DFT results

Within r2SCAN+rVV10, the reaction MoO2Cl2 → MoO2Cl* + Cl* at a full inhibitor layer of acetylacetone (enol) (bound by Hacac → C5H7O2* + ½ H2; 3.4 per nm²) on clean TiN(100) (1.78 nm² cell) is found to have a q_Bader of the reacting Ti atom at the transition state of 1.96 e, a q_Bader of the reacting Mo atom at the transition state of 2.26 e and a q_Bader of the reacting Cl atom at the transition state of -0.67 e.